Simulation summary

formula	space group	method	minimum vertical gap Eg,dir in qsGW [eV]
monoclinic Cs3RhClF5	No. 8	QSGW	7.38
monoclinic LiBr3·2H2O	No. 10	QSGW	5.28
ZnMoO4·H2O	P-1	QSGW	7.53
monoclinic NaLi2NbSe4	No. 5	QSGW	2.64
rhombohedral LiMgH3	No. 161	QSGW	8.03
AgScS2	R3m	QSGW	3.60